Simulation summary

r²SCAN ΔSCF on r²SCAN+rVV10 geometries gives an O atom (in C4H13HfO4; bonded to H, C and Hf) of reacted Hf(OMe)4 (turned into C4H13HfO4 (with H from the slab, on O)) on amorphous SiO2 with surface densities of 2.1 OSi(CH3)3 and 2.1 OH per nm² (surface coverage 0.69 nm⁻²) (remark: not checked against measurements; one small patch, and a learned potential made the glass; the surface is metastable, as it has a lower form; other products may be lower) a core-level O 1s binding-energy shift (relative to O bonded to C and Hf in gaseous Hf(OMe)4) of 1.58 eV, an initial-state part of the O 1s shift (relative to O bonded to C and Hf in gaseous Hf(OMe)4) of 1.68 eV and a final-state (screening) part of the O 1s shift (relative to O bonded to C and Hf in gaseous Hf(OMe)4) of -0.10 eV. rev-vdW-DF2 predicts that Al(N(CH3)2)2(Me-amd) adsorbed on Al-terminated Ni2Al3(10-11) (Me-amd: N,N'-dimethylacetamidinate) (remark: this method missed its lab check on binding energies) has a harmonic free energy of adsorption at 10 Pa (200 °C) of -1.33 eV, a harmonic free energy of adsorption at 10 Pa (300 °C) of -0.94 eV and a harmonic free energy of adsorption at 10 Pa (400 °C) of -0.56 eV. transition-state theory on RPBE//r²SCAN+rVV10 gives the reaction CH3* + H* → CH4(g) (recombinative desorption) at two bonded surface atoms (Al-CH3 and Sb-H) on otherwise clean (110)-oriented AlSb surface (1.61 nm² surface cell) (remark: r2SCAN+rVV10 missed its lab check on barriers) a log10 of the rate constant of crossing the barrier in s⁻¹ (400 °C) of 4.2, a log10 of the rate constant of crossing the barrier in s⁻¹ (550 °C) of 5.7 and a log10 of the rate constant of crossing the barrier in s⁻¹ (700 °C) of 6.8. HISS predicts that the As_{O} defect in corundum (aluminum(III) oxide) (net spin moment: 0 μB for charge +5, 1 μB for charge +4) (remark: it has rearranged away from the named sites; an unsure charge correction) has a mass-weighted displacement ΔQ between the charge states (+5/+4) of 1.56 amu^½ Å and a largest displacement of an atom between the charge states (+5/+4) of 0.14 Å. DD-PBE0 on HSE06 geometries gives the Si_{Hf}-La_{Hf} complex in m-hafnium(IV) oxide (charge 0, spin 1/2, about C1 symmetry, nucleus: La with 7 O at 2.22 to 2.60 Å, part of the defect, 4.41 Å from the atom with the most spin) (remark: a lower, rearranged state exists; the isotropic part lacks core polarization) an isotropic ¹³⁹La hyperfine coupling a of 36.5 MHz and an axial ¹³⁹La hyperfine coupling b (A∥ = a + 2b) of 9.82 MHz. r²SCAN+rVV10 predicts that MoCl5 adsorbed on bare Ni(111) (coverage 1.20 per nm², intact) has a shortest bond from adsorbate Mo to surface Ni of 2.38 Å, a shortest bond from adsorbate Cl to surface Ni of 2.27 Å and a largest change in Mo-Cl bond length on adsorption of 0.335 Å. GGA-PBEsol gives Al(111) with one in four surface atoms substituted by Zr (remark: the added element's arrangement is assumed) a work function of 4.2 eV. r2SCAN meta-GGA gives Rh on Si's site in NiSi2 [Fm-3m] (remark: not checked against measurements; may not be converged with the cell's size) a solution energy (against bulk Rh and bulk Si) of -1.34 eV. HSE06 hybrid DFT predicts that the Hf_{Al}-Hf_{Al} complex in wurtzite aluminium nitride [P63mc] (most stable geometry for each charge state) (remark: the spin is unsure; not checked against measurements) has a transition level above the valence band top at a hydrostatic volume change of -1.5% (0/-1) of 5.030 eV, a transition level above the valence band top at a hydrostatic volume change of +1.5% (0/-1) of 4.955 eV, a transition level above the valence band top at +2% biaxial strain in the (001) plane (0/-1) of 4.708 eV, a transition level above the valence band top at -1% strain under uniaxial stress along [100] in the most favourable orientation (0/-1) of 5.070 eV and a transition level above the valence band top at +1% strain under uniaxial stress along [100] in the most favourable orientation (0/-1) of 4.957 eV. PBEsol on r²SCAN geometries predicts that gallium interstitial in amorphous TaC (relaxation started from the biggest holes in the network, averaged over sites) (remark: the same calculation in r2SCAN missed its lab check; a learned potential made the glass; the glass settled further at some sites; a lower path may be missing; other atoms move most in some hops; single hops understate the barrier to diffusion) has a barrier of the easiest single hop of 1.94 eV. PBEsol ΔSCF on r²SCAN+rVV10 geometries gives an N atom (bonded to 2 H and C, and to Cu of the surface) of intact adsorbed aniline on clean Cu2O(111) (surface coverage 0.81 nm⁻²) (remark: its lab check passed, but had no case like this; another termination may be more stable; the surface is metastable, as it has a lower form; includes a rearrangement of the slab) a core-level N 1s binding energy (from the vacuum level of the adsorbate-free surface, calibrated to one measured line) of 406.13 eV. GGA-PBEsol gives yttrium-doped HfO2, antipolar orthorhombic phase (Pbca), 6.25% of cation sites doped, 1.56% of oxygen sites vacant as compensation (in-plane lattice fixed to the polar phase's (111) plane at -3% biaxial strain, most stable orientation of this phase, one Hf30Y2O63 special quasirandom structure) (remark: not checked against measurements) a shortest edge of the pseudocubic cell of 4.975 Å, a middle edge of the pseudocubic cell of 5.019 Å and a longest edge of the pseudocubic cell of 5.162 Å. optB88-vdW//rev-vdW-DF2 predicts that the SiH2CH3 adsorbate on a tetragonal WSi2(112) slab with Si termination and a pre-existing O adlayer of 12.9 atoms nm⁻² (surface cell area 1.24 nm²) (remark: the same calculation in rev-vdW-DF2 missed its lab check on clean surfaces; the surface itself rearranges; an adsorbed state may be short-lived; may include a further rebuilding of the surface) has a change in adsorption energy from the clean surface (positive if weaker) of 0.49 eV. DD-RSH-CAM gives the S_{O} defect in zircon-type ZrSiO4 (remark: this charge state isn't settled) a distance from the S atom to its nearest neighbour, Zr (charge -2) of 2.36 Å and a displacement of the S atom from the lattice site (charge -2) of 0.22 Å. HSE06-D3(BJ)//r²SCAN+rVV10 gives the reaction SnCl4(g) + H* → SnCl3* + HCl(g) (exchange with a surface group; the two bonds swap partners) at a surface Si atom on (111)-oriented Si surface capped with H atoms (1.15 nm² supercell) (remark: not checked against measurements; other bonds change too) an activation barrier (largest rise from a minimum to a saddle) of 1.74 eV and a reverse barrier (largest rise from a minimum to a saddle) of 2.07 eV. TASK on r²SCAN+rVV10 geometries gives 2H-WSe2 (P63/mmc) with V on 12.5% of the W sites (2.0×10²¹ cm⁻³) (bulk layered crystal, periodic array of neutral dopants, at the undoped r2SCAN+rVV10 lattice, no spin-orbit coupling) (remark: the same calculation in HSE06 missed its lab check) an optical effective mass (undoped host with as many holes in rigid bands) of 0.867 m_e and a unscreened plasma energy (undoped host with as many holes in rigid bands) of 1.79 eV. r2SCAN meta-GGA gives the Y_{Zr}-La_{Hf} complex in hafnium zirconate [Pc] (ordered phase of the alloy, minimum-energy defect configuration at each q) (remark: not checked against measurements) a lowest principal value of the elastic dipole (positive if it expands the crystal) (charge 0) of 23.0 eV, a middle principal value of the elastic dipole (positive if it expands the crystal) (charge 0) of 27.3 eV and a highest principal value of the elastic dipole (positive if it expands the crystal) (charge 0) of 33.9 eV. r2SCAN meta-GGA predicts that an O atom (bonded to 3 Ga; 3.43 Å from the defect) at an O vacancy (charge 0; the missing O was bonded to 3 Ga; nearest metals Ga at 2.1 Å, Ga at 2.1 Å, Ga at 2.3 Å, Ga at 3.0 Å and Ga at 3.2 Å) in non-crystalline Ga2O3 (remark: such values missed their lab check; a learned potential made the glass) has a quadrupole coupling C_Q of ¹⁷O of 6.34 MHz and a field-gradient asymmetry η of 0.51. r2SCAN meta-GGA predicts that the Re_{In} defect in InAl3As4 [P-43m] (ordered alloy) (remark: the spin is unsure) has a local moment on the Re atom (charge -1, in its PAW sphere) of 0.50 μB. LAK on r²SCAN geometries gives a Ga atom (bonded to 5 O; to 4 O without the defect; 3.22 Å from the defect) at interstitial H (charge -1; as a hydroxyl; nearest metals Ga at 2.4 Å, Ga at 2.6 Å, Zn at 2.7 Å, Ga at 2.8 Å and Ga at 2.8 Å) in non-crystalline Ga-Zn oxide of metal composition Ga:Zn = 1:1 (remark: such values missed their lab check; a learned potential made the glass; metals trap two of the electrons; the sign means little, as η is near 1) a quadrupole coupling C_Q of ⁷¹Ga of 17.4 MHz. RPBE//rev-vdW-DF2 gives the reaction Sc(Me-amd)Cp2(g) + 5/2 [AlI3]2(g) + 6 H2(g) → Al3Sc(s) + 2 AlCp(g) + CH3NCCH2(g) + HCN(g) + 15 HI(g) (Me-amd: N,N'-dimethylacetamidinate) (remark: this method missed its lab check, putting depositions too far uphill) an electronic reaction energy of 21.15 eV, a reaction free energy with each gas at 1 bar (200 °C) of 13.29 eV, a reaction free energy with each gas at 1 bar (300 °C) of 11.88 eV and a reaction free energy with each gas at 1 bar (400 °C) of 10.48 eV. optB86b-vdW on r²SCAN geometries predicts that Cr diffusion by exchange with a vacancy in tantalum(III) nitride [P-62m] (on the Ta sublattice, in a pair with one Ta vacancy) (remark: the same calculation in r2SCAN missed its lab check; may not be converged with the cell's size) has an activation energy of diffusion at a fixed vacancy concentration of 4.28 eV. PBE0-D3(BJ)/SMD//B3LYP-D4 gives the rupture of the In–O linkage of In(OH)2(H2O)–OSi(OH)3 (a molecular model of indium silicate) on reaction with HF in water (3 additional explicit H₂O, etchant at 1 mol L⁻¹, path starting with binding of the new group at the metal center) (remark: this method missed its lab check; includes the metal's uptake of water; the metal may hold too few waters; forms with a further bridge, which can be much lower, were left out) a Gibbs energy of the reactant complex relative to the separated reactants (25 °C) of -45.1 kJ/mol and a Gibbs energy of the first transition state relative to the separated reactants (In-F forms, 25 °C) of -9.6 kJ/mol. RPBE//rev-vdW-DF2 predicts that CH3NC(CH3)(O)NCH3* → CH3NC(CH3)O* + CH3N* on Cu(111) has an activation barrier from the adsorbed reactant of 0.29 eV. RPBE//rev-vdW-DF2 predicts that the reaction acac* → CH3CCHC(CH3)O* + O* on Al-terminated NiAl(100) (acac: acetylacetonate) (remark: not checked against measurements) has a reaction energy (each species adsorbed separately) of -1.25 eV. r2SCAN meta-GGA predicts that the Ir_{Ti} defect in lead zirconate titanate 50/50 [R3m] has a distance from the Ir atom to its nearest neighbour, O (charge -5) of 2.01 Å and a displacement of the Ir atom from the lattice site (charge -5) of 1.26 Å. HSE06 on r²SCAN geometries gives an O atom (bonded to 1 Ga and 3 Zn; 3.69 Å from the defect) at an O vacancy (charge +2; the missing O was bonded to 4 Zn; nearest metals Zn at 2.4 Å, Zn at 2.5 Å, Zn at 2.7 Å, Zn at 2.8 Å and Zn at 3.2 Å) in amorphous Ga-Zn oxide (Ga:Zn = 1:2) (remark: such values missed their lab check; a learned potential made the glass) a quadrupole coupling C_Q of ¹⁷O of 2.73 MHz. r²SCAN on HSE06 geometries gives B on Si's site next to P on Si's site in HfSiO4 [I41/amd] (charge -1, spin 1/2, about C1 symmetry, nucleus: O with 1 P at 1.68 Å and 2 Hf at 2.11 to 2.14 Å, 1.68 Å from the atom with the most spin) (remark: this charge is never the stable one) a quadrupole coupling eQVzz/h of ¹⁷O of -4.16 MHz and a net spin on the atom (in its Voronoi cell) of 0.164 electrons. ωB97M-V/SMD//B3LYP-D4 with no outer waters predicts that aqueous [Ge(H3SiO4)(H2O)3]⁺ (seesaw, singlet, ligand bound by 1 O, protonated at O ×3; ligand, in any protonation state: silicate) has an intrinsic atomic orbital charge on Ge of 0.98 e, an intrinsic atomic orbital charge on the H3SiO4 ligand of -0.51 e, a mean intrinsic atomic orbital charge per water ligand of 0.17 e and an intrinsic atomic orbital charge on the most positive H of 0.442 e. HSE06 hybrid DFT gives Mn on Ga's site next to Sn on Ga's site in wurtzite GaN [P63mc] (net spin 4 μB at charge +1 and 5 μB at charge 0) (remark: from an extrapolated curve; such barriers missed their lab check, and real ones can be far lower) a classical capture barrier from the configuration-coordinate curves (hole capture at charge 0) of 0.15 eV. ωB97X-D3(BJ) gives the gas-phase protolysis Pt(CH3)3Cp + HBr → Pt(CH3)2CpBr + CH4 a Pt-Br distance (new bond in the first product) of 2.43 Å, a Pt-Br Mayer bond order (new bond in the first product) of 0.77, a Hirshfeld charge on the Pt in the first product of 0.48 e, a H-C distance (new bond in the second product) of 1.10 Å and a H-C Mayer bond order (new bond in the second product) of 1.00. LAK on r²SCAN geometries predicts that an O atom (bonded to 3 Ga; 3.96 Å from the defect) at interstitial H (charge -1; as a hydroxyl; nearest metals Ga at 2.4 Å, Ga at 2.4 Å, Ga at 2.5 Å, Ga at 2.7 Å and In at 2.9 Å) in non-crystalline In-Ga oxide of metal composition In:Ga = 1:2 (remark: such values missed their lab check; a learned potential made the glass; metals trap two of the electrons, and in HSE06 such forms are almost never as stable as charge +1; includes a lasting rearrangement of the glass) has a quadrupole coupling C_Q of ¹⁷O of 6.08 MHz.